DFT results

We ran r2SCAN+rVV10 on polar orthorhombic (Pca21) Hf0.5Zr0.5O2 with Ga on 6.25% of the cation sites and Ta on 6.25% of the cation sites (stress-free, one quasi-random Hf14Zr14Ga2Ta2O64 cell, uniform polarization reversal with the polar and spacer layers swapping roles) (remark: not checked against measurements) and found that its energy of the reversed state relative to the start, with the dopants left in place is 9.0 meV per formula unit and its spontaneous polarization (half the charge switched along c) is 49.4 μC/cm².
We ran HSE06 on Ag(Si) in zinc-blende Si₀.₅Ge₀.₅ (atomically ordered alloy, global-minimum geometry for each charge state q) (remark: the spin is unsure; not checked against measurements) and found that its transition level above valence band (+1/0) is 0.20 eV, its pressure coefficient of the transition level's height above the valence band (+1/0) is -2 meV/GPa and its pressure coefficient of the transition level's depth below the conduction band (+1/0) is -15 meV/GPa.